Calculated properties

compound, symmetry, system, theory, remark, result
Mo2CdC, P63/mmc, -, r2SCAN, -, volume per atom 14.5 Å3/atom
SrMgZnSn₂, P4/nmm, (112) surface plane, r2SCAN, -, work function Φ 3.91 eV
Ca₂LaSbO₆, P2₁/c, -, r2SCAN, -, bulk modulus K 131 GPa
FeCo4Ga, C2/m, (001) surface, r2SCAN, -, work function Φ 4.42 eV
In₂SbAs, I-42d, -, r2SCAN+rVV10, without scattering by electrons, "aa component of the lattice thermal conductivity tensor at 300 K (BTE with r2SCAN force constants) 12.74 W/(m K); lattice thermal conductivity along the b axis at 300 K (BTE, r2SCAN) 12.74 W/(m K); c-axis lattice thermal conductivity at 300 K from the Boltzmann transport equation with r2SCAN 12.05 W/(m K); average lattice thermal conductivity κ_L at 300 K without isotope scattering (Boltzmann transport equation, r2SCAN) 12.53 W/(m K); highest principal lattice thermal conductivity (LTC) at 300 K from an r2SCAN phonon BTE calculation 12.74 W/(m K)"
La₃AgO₆, P2/m, -, r2SCANh, -, enthalpy of formation -2.86 eV per atom
YGa3N4, Cm, -, evGW0, -, calculated electronic band gap 2.70 eV
Ba₂SrIr, Cmcm, -, r2SCAN+rVV10, -, shear modulus 7 GPa; Young's modulus E 19 GPa